crystal; space group; measured; theory; density [g/cm³]; energy above competing phases [meV/atom]; cohesive energy [eV/atom]
hafnium disulfide; No. 227; HfS2 (P-3m1): density 6.03 g/cm³; r²SCAN; 5.80; 9; 5.89